compound  symmetry  method  electron band mass [m₀]
CaB2HfO6  R-3c  AM05  1.65